Simulation summary

With DD-PBE0 on HSE06 geometries, we obtain for Re on Ga's site in wurtzite GaN (P63mc) (charge +3, spin 1/2, about Cs symmetry, nucleus: Ga with 4 N at 1.91 to 2.05 Å, 3.28 Å from the atom with the most spin, mean of 4 alike) (remark: the isotropic part lacks core polarization) an isotropic ⁶⁹Ga hyperfine coupling a of 55.6 MHz and an axial ⁶⁹Ga hyperfine coupling b (A∥ = a + 2b) of 6.02 MHz.
With r²SCAN on HSE06 geometries, we obtain for Te on O's site in β-Ga2O3 (C2/m) (charge +1, spin 1/2, on the O site with 3 Ga at a mean 1.91 Å, about Cs symmetry, nucleus: Ga with 6 O at 1.94 to 2.10 Å, 4.37 Å from the atom with the most spin, mean of 2 alike) (remark: this charge is never the stable one; the isotropic part lacks core polarization; in a test radical the isotropic part was over 25% off the all-electron value) an isotropic ⁶⁹Ga hyperfine coupling a of 22.0 MHz and an axial ⁶⁹Ga hyperfine coupling b (A∥ = a + 2b) of 2.67 MHz.